RhPd5(110) surface in P4/mmm, 7.7 Å film; r2SCAN meta-GGA; avg. NN distance rNN 2.687 angstrom; film thickness (nucleus to nucleus) 5.859 angstrom; minimum distance between any two atoms 2.610 angstrom
HgZn4Te5(100) surface in Imm2, 6.5 Å film; DFT (PBEsol); electron affinity 3.70 eV
Ag7In2Ga2Sn in Cmmm, Cd_Ag center (next to 8 Ag and 4 Sn), 1 in 14; HSE06 hybrid DFT; electronic density of states near the Fermi level (within about 0.4 eV) 0.273 states/eV per atom
MoNbAs3 in C2/m, neutral As vacancy (next to 3 Mo and 1 Nb), 30-atom cell, from the pure elements; r2SCAN meta-GGA; E_f 2.87 eV
RaI3Br in P1; PET-MAD-S 1.6 (machine-learned potential); volume per atom 43.3 A^3/atom
Hf3TaAl2C2 in P3m1, Y_Hf center (site 2 of 3), 1 in 12; r2SCAN+SOC; electronic density of states near the Fermi level (within about 0.4 eV) 0.331 states/eV per atom
Ti2TaNi(110) surface in P4/mmm, 4.2 Å film; DFT (PBEsol); γ_surf 2.18 J/m²
La2ZnCrO6 in R-3, neutral Vac_Cr center, 40-atom cell, from the pure elements; DFT (PBEsol); E_f 6.78 eV
Co7Ge3Si in P3m1, Sb substituting for Ge (8-fold site), 8.33% Sb; DFT (PBEsol); electronic density of states near the Fermi level (within about 0.4 eV) 1.157 states/eV per atom; spin polarisation of the electronic states near the Fermi level -23.88 %; total magnetization of the cell 9.794 μB; maximum atom-resolved spin moment 1.017 μB
Ti6Ir5 in Cmmm; PET-OMat-S (machine-learned potential); arithmetic mean of the Voigt and Reuss shear moduli 51.95 GPa; Hill-averaged Young's modulus 143.0 GPa; Voigt-Reuss-Hill Poisson ratio ν_VRH 0.377; polycrystalline longitudinal elastic wave velocity vl 4.718 km s⁻¹; speed of sound (shear waves, polycrystal) 2.098 km s⁻¹; elastic Debye temperature θD 279.9 K
TaNb5P6 in C2; r2SCAN meta-GGA; a-axis length 4.717 angstrom; unit cell dimension b 11.45 angstrom; c 7.457 angstrom
ScHfGe4(010) surface in Amm2, 7.6 Å film; HSE06 hybrid DFT; calculated band-gap energy 0.00 eV
CoNi3Al4 in Pmmm, Cu_Co center, 1 in 4; r2SCAN meta-GGA; a-axis length 2.866 angstrom; unit cell dimension b 4.042 angstrom; c 8.094 angstrom; doped-site bond distance d_avg, averaged over the 8 nearest neighbours 2.508 angstrom; volume change per atom 0.842 %
Ti6Al2P in P-62m; rMS-RPBEl; volume per atom 16.4 A^3/atom
Ba2AuP in R-3m, neutral Vac_P center, 28-atom cell, from the pure elements; r2SCAN meta-GGA (remark: doubtful); E_f 2.39 eV
Ti2Zn5Si(100) surface in Pbam, 13.7 Å film; HLE17; calculated band-gap energy 0.00 eV